Calculated properties

* Cr2InCl6 [P-31m], (11-20) surface, 12.4 Å film: LDA total magnetic moment per atom 0.78 μB per atom
* V3IrRh [Cmmm, #65]: MACE-MPA-0 (machine-learned potential) polycrystalline transverse sound velocity 2.467 km s⁻¹, Debye temperature ΘD from the average sound velocity 345.7 K
* RuRhNiAl3 [P4mm]: HSE06 electronic density of states near the Fermi level (within about 0.4 eV) 0.188 states/eV per atom
* Sc2AlN3(100) slab [P21/m, #11], 10.6 Å film: PBEsol theoretical bandgap energy 0.00 eV